We ran r2SCAN+rVV10 on Cs1 F7 Hg2 (Cmmm) and found that its theoretical Eg^SOC is 0.00 eV.
We ran HSE06 on a random substitutional alloy of In0.633Bi0.367N (P6_3mc) (remark: The cell didn't keep the structure that is given, since its atoms moved up to 1.6 Å from their sites, so its values are those of a distorted form) and found that its theoretical Eg^SOC is 1.47 eV.
We ran HSE06 on a random substitutional alloy of As2Te1.5Se1.5 (C2/m) and found that its theoretical Eg^SOC is 0.83 eV, its theoretical smallest direct gap is 1.00 eV and its theoretical bowing constant of the band gap is 0.23 eV. Measurements on undoped As2Te1.5Se1.5 (alloy, amorphous) find an optical gap of 0.94 eV (optical absorption edge).
When Bi1 Ni1 Zr1 (Cmcm) is calculated with r2SCAN+rVV10, the theoretical Eg^SOC is 0.00 eV.